DFT results

With r²SCAN+rVV10, we obtain for the barium tantalum niobium sulfide BaTaNbS6 (space group P3, no. 143) a theoretical logarithmic volume derivative of the minimum direct bandgap of 1.62 eV and an incompressibility K of 28.6 GPa. Calculations on the Ca-La-Cu-Ga compound Ca2LaCu4Ga2 (space group C2/m, no. 12) with r²SCAN yield an occupation n_5d per La atom of 2.2, an occupied La 5d band centre relative to E_F of -2.08 eV, an occupation n_4f per La atom of 0.2, an occupied La 4f band centre relative to E_F of -1.82 eV, an occupation n_3d per Cu atom of 9.7 and an occupied Cu 3d band centre relative to E_F of -3.25 eV. With r²SCAN, we obtain for the zirconium ruthenium phosphide Zr4Ru7P6 (space group Im-3m, no. 229) a nearest-neighbour bond length d(Ru–P) of 2.45 Å and a nearest-neighbour bond length d(Zr–Ru) of 2.81 Å. With r²SCAN+rVV10, we obtain for C24H22Cl2CoN6O2 (space group P-1, no. 2) a magnetic moment of 0.05 μ_B/atom.